First-principles data

tetragonal Pb2ZnSnTe4 in P4mm, #99 by r²SCAN => frequency of the lowest Γ-point optical mode (negative values denote imaginary frequencies) -106.2 cm^-1